First-principles data

crystal & case & method & remark & absolute difference in defect energy between the two domains [eV] \\
\hline
Y in place of Hf paired with a vacancy of O at the 180° domain wall on (010) in polar orthorhombic (Pca21) Hf0.5Zr0.5O2 & with the tetragonal pattern kept and the polar layers in register, cations ordered in planes that alternate along c, charge +1, defect at (0, 0, 0) and (-0.25, -0.25, -0.25) of the non-polar parent's cell, 3-fold O site, one defect per 53 Å² of wall & r2SCAN on r2SCAN+rVV10 geometries & not checked against measurements; uncorrected for its images' field, which can attract the wall; the defect changes its form as the wall passes & 0.067 \\
Al in place of Hf at the 180° domain wall on (100) in polar orthorhombic (Pca21) HfO2 & with the tetragonal pattern kept and the polar layers in register, charge -1, defect at (0, 0, 0) of the non-polar parent's cell, one defect per 51 Å² of wall & r2SCAN+rVV10 & not checked against measurements; uncorrected for its images' field, which can attract the wall & 0.010 \\
N in place of O at the 180° domain wall on (010) in polar orthorhombic (Pca21) Hf0.5Zr0.5O2 & with the tetragonal pattern kept and the polar layers in register, cations ordered in planes that alternate along c, at +1% biaxial strain across the polar axis, charge -1, defect at (0.25, 0.75, 0.25) of the non-polar parent's cell, 3-fold O site, one defect per 53 Å² of wall & HSE06 on r2SCAN+rVV10 geometries & not checked against measurements; uncorrected for its images' field, which can attract the wall & 0.014 \\
O vacancy at the 180° domain wall on (010) in polar orthorhombic (Pca2₁) Hf$_{0.5}$Zr$_{0.5}$O$_2$ & tetragonal pattern preserved, polar layers aligned, layered cation ordering along c, charge state +2, defect at (0.25, 0.75, 0.25) in the nonpolar parent cell, 3-fold coordinated O site, one defect per 53 Å² of wall area & HSE06 on r2SCAN+rVV10 geometries & not checked against measurements; uncorrected for its images' field, which can attract the wall & 0.001 \\
substitutional Si on the Hf site at the 90° head-to-tail (011) domain wall of orthorhombic Pca2_1 HfO$_2$ & twinning by the b/c axis swap (a,c,b), defect in charge state 0 located at (0, 0, 0) in the cell of the nonpolar parent structure, one per 74 Å² of twin wall & r2SCAN on r2SCAN+rVV10 geometries & not checked against measurements & 0.001 \\
Y in place of Hf paired with a vacancy of O at the 180° domain wall on (100) in polar orthorhombic (Pca21) HfO2 & with the tetragonal pattern kept and the polar layers in register, charge +1, defect at (0.5, 0, 0.5) and (0.25, -0.25, 0.25) of the non-polar parent's cell, 3-fold O site, one defect per 51 Å² of wall & LDA on r2SCAN+rVV10 geometries & not checked against measurements; uncorrected for its images' field, which can attract the wall & 0.242 \\
vacancy of O at the head-to-tail 90° domain wall on (011) in polar orthorhombic (Pca21) HfO2 & a twin that exchanges b and c, by the operation (a,c,b), charge 0, defect at (0.25, 0.75, 0.75) of the non-polar parent's cell, 3-fold O site, one defect per 74 Å² of wall & PBEsol on r2SCAN+rVV10 geometries & not checked against measurements & 0.002 \\
La in place of Hf paired with a vacancy of O at the 180° domain wall on (100) in polar orthorhombic (Pca21) Hf0.5Zr0.5O2 & with the tetragonal pattern reversed and the polar layers in register, cations ordered in planes that alternate along c, charge +1, defect at (0, 0, 0) and (-0.25, -0.25, 0.25) of the non-polar parent's cell, 3-fold O site, one defect per 51 Å² of wall & LDA on r2SCAN+rVV10 geometries & not checked against measurements; uncorrected for its images' field, which can attract the wall & 0.007 \\
a vacancy of O at the 180° domain wall on (100) in polar orthorhombic (Pca21) ZrO2 & with the tetragonal pattern kept and the polar layers in register, charge +2, defect at (0.25, 0.75, 0.25) of the non-polar parent's cell, 3-fold O site, one defect per 51 Å² of wall & r2SCAN+rVV10 & not checked against measurements; the defect changes its form as the wall passes; uncorrected for its images' field, which can attract the wall & 0.008 \\
Si substituting for Hf at the 180° domain wall on (100) in ferroelectric orthorhombic (Pca2_1) Hf$_{0.5}$Zr$_{0.5}$O$_2$ & domains sharing one tetragonal pattern with their polar layers in register, cation types alternating plane by plane along c, charge 0, defect site (0, 0, 0) of the paraelectric parent cell, wall coverage of one defect per 51 Å² & LDA on r2SCAN+rVV10 geometries & not checked against measurements; the defect partly reverses its neighbours & 0.018 \\
Sr substituting for Hf at the 180° domain wall on (010) in ferroelectric orthorhombic (Pca2_1) HfO$_2$ & same tetragonal distortion in both domains, no polar-layer offset, q = -2, defect at nonpolar parent coordinates (0, 0, 0), 53 Å² of DW per defect & LDA on r2SCAN+rVV10 geometries & not checked against measurements; uncorrected for its images' field, which can attract the wall & 0.003 \\
substitutional La on the Hf site with a paired O vacancy at the 180° domain boundary on the (100) plane in polar Pca2₁ HfO$_2$ & for a complex in the +1 charge state at (0, 0, 0) and (0.25, -0.25, -0.25) of the nonpolar parent cell, one per 51 Å² of wall, 3-fold oxygen site, tetragonal distortion unreversed, polar layers in registry & HSE06 on r2SCAN+rVV10 geometries & not checked against measurements; uncorrected for its images' field, which can attract the wall & 0.748 \\